Calculated properties

surface reaction CH3C(a) → CH3(a) + C(a) over Al-terminated CuAl2(001) (θ phase) / harmonic transition-state theory on rev-vdW-DF2 (remark: this method missed its lab check on barriers) / log₁₀ of the forward rate constant kf (s⁻¹) at 200 °C: -7.1 / log₁₀ of the forward rate constant kf (s⁻¹) at 300 °C: -3.5 / log₁₀ of the forward rate constant kf (s⁻¹) at 400 °C: -0.9 / log10 of the reverse rate coefficient in s⁻¹ per surface site at 300 °C, for unit coverages of the reacting species: 0.4
bare W(110) versus amorphous Si3N4 with 4.3 NH2 and 4.3 NH per nm², initial uptake of Mo(CO)6 after the inhibitor butanal (100 Pa; a layer with a one-molecule gap in each cell wherever it stays), precursor at 10 Pa / transition-state theory on optB88-vdW//r2SCAN+rVV10 (no better than guessing on published processes) (remark: r2SCAN+rVV10 missed its lab check on sticking probabilities; first steps on ideal surfaces, not a film's selectivity; one patch of a glass that a learned potential made; the slab has a lower form; this approach missed its lab check on selectivity; uptake on W(110) may be too high) / log10 of the uptake selectivity for W(110) over Si3N4 (ratio of rates) at 150 °C: 10.4 / log10 of the uptake selectivity for W(110) over Si3N4 (ratio of rates) at 250 °C: 9.2 / log10 of the uptake selectivity for W(110) over Si3N4 (ratio of rates) at 350 °C: 8.4
ferroelectric orthorhombic hafnium dioxide, arsenic substituting for hafnium, with the pure elements as reservoirs / rev-vdW-DF2 with HSE06 band edges (remark: not checked against measurements) / defect formation energy at mid-gap: 7.57 eV / thermodynamically stable charge state at EF = E_VBM + Eg/2: -1 e
TiO2 in the anatase structure with Ti-site substitution of 2 Hf per 8 f.u., one quasi-random cell, stress-free, space group C2/m, the ideal anatase cell's axes a ≤ b, single domain at 0 K and fixed strain / LDA (remark: the same calculation in r2SCAN+rVV10 missed its lab check; functionals give different space groups) / mean zero-frequency dielectric permittivity ε(0): 46.6 / static relative permittivity along the a axis: 73.3 / b-axis static dielectric constant: 44.3 / static εr along c: 22.2
Cu (space group Fm-3m), free-standing 5.01 nm thick (100) film, 28 atomic layers, 300 K, current along [011] / RPBE on rescaled r2SCAN geometries (remark: not checked against measurements) / ballistic Landauer conductance per unit width at μ − EF = -0.2 eV: 71.5 G₀/nm / ballistic Landauer conductance per unit width at μ − EF = -0.1 eV: 72.5 G₀/nm / ballistic Landauer conductance per unit width at μ − EF = +0.1 eV: 74.3 G₀/nm / ballistic Landauer conductance per unit width at μ − EF = +0.2 eV: 75.2 G₀/nm
amorphous oxide with a metal composition of In:Ga:Zn = 10:1:1, In atom (with a share of the trapped electrons; neighbours O at 2.10, 2.11, 2.16 and 2.29 Å; nearest metal In at 3.20 Å; 2.28 Å from the defect) at an O vacancy (charge 0; the missing O was bonded to 3 In; nearest metals In at 1.8 Å, In at 2.3 Å, In at 2.3 Å, In at 3.1 Å and In at 3.6 Å) / r²SCAN (remark: a learned potential made the glass; it may ionize in a larger cell) / gain ΔNs in sphere-integrated s-state occupation, referenced to the same atom in the defect-free system: 0.07
monoclinic cobalt monogermanide, r2SCAN structure, axes b < c < a / r2SCAN + Boltzmann transport with a constant mean free path (remark: not checked against measurements) / orbital MR (B ⊥ I, Bλ = 100 T nm, three-axis average): 0.69 % / orbital MR (B ⊥ I, Bλ = 1000 T nm, three-axis average): 20 % / longitudinal orbital magnetoresistance Δρ/ρ at Bℓ = 100 T nm, averaged over three axes: 0.39 % / longitudinal orbital magnetoresistance Δρ/ρ at Bℓ = 1000 T nm, averaged over three axes: 12 %
amorphous ternary oxide containing indium and zinc in a mole ratio of 1 to 3, Zn atom (neighbours O at 1.97, 2.05, 2.14, 2.17 and 2.17 Å; nearest metal Zn at 2.78 Å), defect-free, quenched sample 1 / r2SCAN ΔSCF (remark: not checked against measurements; a learned potential made the glass) / Zn 2p core-level shift (CLS) from the mean Zn binding energy in the pristine film: -0.13 eV
monoclinic ZrO2 (space group P21/c), Zn migration by the interstitial mechanism, path: the lowest for long-range travel within one plane, charge +2 / HSE06 (remark: a rival form or path lies close; not checked against measurements) / migration volume (positive if pressure raises the barrier): 7.3 Å³ / strain derivative of the migration barrier for biaxial strain in the (001) plane (tensile positive): -112 meV/% / strain derivative of the migration barrier for uniaxial stress along [100] (tensile strain positive): 4 meV/%
Cu substituting for one Co atom at a depth of 0.2 Å in Al/Co-terminated CoAl(110) / RPBE on rescaled rev-vdW-DF2 geometries (remark: the same calculation in rev-vdW-DF2 missed its lab check on pure metals) / energy to replace one cobalt atom with copper, using solid copper and ferromagnetic solid cobalt as reservoirs: -0.09 eV / segregation energy relative to the equivalent site 4.1 Å below the surface (negative if this site is favored): -1.04 eV
gaseous Mo(MeCp)(CO), name: carbonyl(methylcyclopentadienyl)molybdenum / ωB97M-V//ωB97X-D3(BJ) (remark: a ground state's spin is unsure; spin-contaminated) / E(anion, optimized) − E(anion, neutral geometry): -0.04 eV
bixbyite yttrium(III) oxide, native oxygen interstitial, in its lowest form at each charge / HSE06 (remark: the supercell may bias an open shell's anisotropy; not checked against measurements) / lowest (most negative or least positive) strain derivative of the formation energy among defect orientations, (001) biaxial tension, charge state +1, Fermi level at the valence band maximum: -103 meV/% / largest (most positive) strain derivative of the formation energy among defect orientations, (001) biaxial tension, charge state +1, Fermi level at the valence band maximum: -53 meV/% / strain sensitivity of the defect formation energy under [110] uniaxial tensile stress, signed minimum over orientations (q = +1, Fermi level at VBM): -79 meV/% / maximum strain derivative of the defect formation energy over orientations, uniaxial tension along [110], charge state +1, Fermi level at the VBM: -4 meV/%
Al2O3 on cation-terminated In0.5Ga0.5As(001), As vacancy (charge +3; 1.9 Å into the In0.5Ga0.5As from the interface; nearest its centre are H at 1.3 Å, In at 2.5 Å and In at 2.9 Å) in a stack / PBEsol on HSE06 geometries (remark: atoms' shifts narrowly missed their lab check; one small model of the interface; the alloy is an ordered stand-in; includes a wider rearrangement of the stack; a bond of the stack has broken) / initial-state shift in the 3d binding energy of one indium atom caused by the defect centered 2.5 Å away: 0.58 eV / initial-state shift in the 3d binding energy of one indium atom caused by the defect centered 2.9 Å away: 0.97 eV / initial-state shift in the 2p binding energy of one gallium atom caused by the defect centered 3.1 Å away: 0.73 eV / initial-state shift in the 1s binding energy of one oxygen atom caused by the defect centered 3.2 Å away: 0.74 eV / initial-state shift in the 2p binding energy of one gallium atom caused by the defect centered 3.3 Å away: 0.88 eV / initial-state shift in the 1s binding energy of one oxygen atom caused by the defect centered 3.6 Å away: -0.08 eV
reaction Rh(MeCp)(chd)(g) + 5/4 HCHO(g) → Rh(s) + 2 C6H6(g) + 5/4 CO(g) + 11/4 H2(g), chd: 1,3-cyclohexadiene / CCSD(T) with measured sublimation enthalpies / enthalpy of reaction at 298 K: -0.32 eV
W on Se's site beside a vacancy of Se across the layer in free-standing monolayer 2H-WSe2 / rev-vdW-DF2 (remark: not checked against measurements) / formation energy when neutral (from bcc W and solid Se): 8.00 eV / formation energy at q = 0 under tungsten-rich conditions: 6.51 eV / formation energy at q = 0 under selenium-rich conditions: 9.48 eV
amidinate ligand loss from Al(CH3CH(CH2)CH3)2(Me-amd)* to give Al(CH3CH(CH2)CH3)2* and Me-amd* on Al/Rh-terminated RhAl(110), Me-amd: N,N'-dimethylacetamidinate / harmonic transition-state theory on r2SCAN+rVV10//rev-vdW-DF2 (remark: the same calculation in rev-vdW-DF2 missed its lab check on barriers) / log₁₀ of the forward rate constant kf (s⁻¹) at 200 °C: 10.9 / log₁₀ of the forward rate constant kf (s⁻¹) at 300 °C: 11.3 / log₁₀ of the forward rate constant kf (s⁻¹) at 400 °C: 11.6 / log10 of the reverse rate coefficient in s⁻¹ per surface site at 300 °C, for unit coverages of the reacting species: 7.9 / log10 of the reactive sticking coefficient at 300 °C: 0.0
uncovered (0001) face of cobalt, C atom (in C5H5Mg; bonded to H, 2 C and Mg; one of 5 alike) of reacted MgCp2 (split into C5H5Mg (on Co) and C5H5 (on Co)), coverage 1.19 per nm² / r2SCAN on r2SCAN+rVV10 geometries (remark: other products may be lower) / ground-state QTAIM charge of C: -0.15 e
an O vacancy in amorphous In-Ga-Zn oxide (In:Ga:Zn = 5:1:3), 168-atom sample no. 2 / r²SCAN (remark: a learned potential made the glass; not checked against measurements) / mean O-site energy relative to the most stable form identified, over all O sites, +2 charge state, local relaxations only: 1.50 eV / standard deviation of the energy over all O sites at charge +2, each only locally relaxed: 0.66 eV
F-terminated β-Ga2O3(010) (11.6 F/nm²), reaction Ga* + 3 F* + Al(CH3)3(g) → Ga vacancy + GaF2(CH3)(g) + AlF(CH3)2(g) at a top Ga atom (originally bonded to 3 F and 2 O), 1.37 nm² cell / HSE06-D3(BJ)//r2SCAN+rVV10 (remark: r2SCAN+rVV10 missed its lab check on which materials etch; the surface is metastable, as it has a lower form) / net reaction energy per atom removed: 2.77 eV
single O2 molecule in an interstitial position in amorphous InGaZnO4, mean over sites beside voids / HSE06 (remark: a learned potential made the glass; not checked against measurements, and a related check on crystals missed) / (2-/0) transition level below the conduction band: 0.60 eV / (1-/0) acceptor level below the conduction band: 0.76 eV / (2-/1-) double acceptor level below the conduction band: 0.42 eV
H-terminated Si(100)-(2×1) (one H per dimer atom), C atom (in C3H7Cl2Si; bonded to 3 H and C) of the adsorbed product of the step Si-H* + Si(nPr)Cl3 → Si-Si(nPr)Cl2* + HCl, coverage 0.85 per nm² / HSE06 ΔSCF on r2SCAN+rVV10 geometries (remark: not checked against measurements; the product may have lower forms) / core-level C 1s binding-energy shift (relative to C bonded to 3 H and C in gaseous Si(nPr)Cl3): -1.46 eV
MoP (space group P-6m2), free-standing 0.48 nm thick (0001) film, 3 atomic layers, both faces P-terminated, 300 K, current along [1-100] / r²SCAN (remark: not checked against measurements; a lower magnetic state may have been missed) / ballistic Landauer conductance per unit width at μ − EF = -0.2 eV: 8.14 G₀/nm / ballistic Landauer conductance per unit width at μ − EF = -0.1 eV: 7.98 G₀/nm / ballistic Landauer conductance per unit width at μ − EF = +0.1 eV: 8.06 G₀/nm / ballistic Landauer conductance per unit width at μ − EF = +0.2 eV: 8.18 G₀/nm
cyclo-[CH(SiI3)CHCHCHCH] on Si-terminated TaSi2(10-12) / detailed balance with unit sticking on optB88-vdW//rev-vdW-DF2 (remark: the same calculation in rev-vdW-DF2 missed its lab check on binding energies) / log10 of the thermal desorption rate constant k_des in s⁻¹ at 200 °C: 4.9 / log10 of the thermal desorption rate constant k_des in s⁻¹ at 300 °C: 7.5 / log10 of the thermal desorption rate constant k_des in s⁻¹ at 400 °C: 9.3
zero-bias MIM junction of FE Hf0.5Zr0.5O2(001) (Pca2_1) with Mo(110) on both sides, 8 cation planes thick, ordered alloy, bcc Mo strained to fit the film, abrupt single-domain model, polarization counted from cubic fluorite, with Y in place of all the outermost cations and 1/2 O removed for each outermost cation at its top interface, at the top electrode / r2SCAN+rVV10 (remark: this method missed its lab check; includes any change in the interface's bonding) / change in electron Schottky barrier height on polarization reversal (P away from minus toward the electrode): 2.20 eV / electron barrier for polarization away from the electrode minus that for polarization toward it, with the difference scaled to a thick film: 3.04 eV / effective screening length: 0.246 angstrom
CH3NC(CH3)NCH2 adsorbed on Sc/Si-terminated ScSi(010) (axes c < a < b) / optB88-vdW//rev-vdW-DF2 (remark: the same calculation in rev-vdW-DF2 missed its lab check; the program warned about an electronic state) / Ead (negative = bound): -3.45 eV / formation energy E_f with respect to gaseous CH4, NH3 and H2: 2.58 eV
splitting of the silicon–bromine bond of Si(SiH3)3–Br (a cluster mimicking silicon etched with a halogen) by OH⁻ in water, 3 further explicit waters, etchant at 1 mol/L, direct path with no adduct / LC-ωPBE-D3(BJ)/SMD//B3LYP-D4 (remark: this method missed its lab check) / ΔG of the reactant complex vs. separated reactants (25 °C): 44.6 kJ mol⁻¹ / Gibbs energy ΔG of the post-reactive complex relative to the reactants at infinite separation (25 °C): -77.0 kJ mol⁻¹
the aqueous equilibrium [Ga(H2O)6]³⁺ + Cl⁻ ⇌ [GaCl(H2O)5]²⁺ + H2O / ωB97M-V/SMD//B3LYP-D4 with no outer waters (remark: this method missed its lab check; the method's mean absolute error on like measurements is 8.1 log units) / common logarithm of the equilibrium binding constant at 25 °C: 11.7 / standard reaction Gibbs energy at 25 °C: -66.5 kJ mol⁻¹
4H-carborundum (space group No. 186), titanium substituting for silicon adjacent to a silicon vacancy, 4H polytype, charge -3, spin 1/2, on the hexagonal site of Si and the quasi-cubic site of Si, about C1 symmetry, nucleus: C with 4 Si at 1.88 to 1.91 Å, 2.92 Å from the atom with the most spin / r2SCAN on HSE06 geometries / N↑ − N↓ in the atom's Voronoi cell: 0.034 electrons
amorphous In-Zn oxide (In:Zn = 1:1), O atom (bonded to 2 In and 2 Zn at 2.00 to 2.15 Å), defect-free, quenched sample 4 / HSE06 on r2SCAN geometries (remark: such values missed their lab check; a learned potential made the glass) / ¹⁷O NMR quadrupolar coupling parameter C_Q: 2.42 MHz
the gas-phase reaction InCl(NMe2)2 → In(NMe2)2 + Cl / a collision-limit estimate on CCSD(T)//PBE0-D3(BJ) (remark: not checked against measurements; a structure keeps a stray imaginary mode; the program warned about an electronic state) / upper limit of log10 k∞ (k∞ in s⁻¹) at 200 °C: -25.8 / upper limit of log10 k∞ (k∞ in s⁻¹) at 300 °C: -18.3 / upper limit of log10 k∞ (k∞ in s⁻¹) at 400 °C: -13.0
gaseous GaH(OH2), name: aquahydridogallium / ωB97X-D3(BJ) / charge on the Ga atom from Hirshfeld population analysis (HPA): 0.07 e / Hirshfeld charge on the terminal H atom bonded to the central Ga: -0.22 e / Hirshfeld charge on the aqua ligand: 0.15 e
reaction W(CO)4(N2)(g) + e⁻ → W(CO)4(g) + N2⁺(g) + 2e⁻ / r2SCAN-D4//ωB97X-D3(BJ) (remark: not checked against measurements) / thermodynamic threshold energy at 0 K: 16.74 eV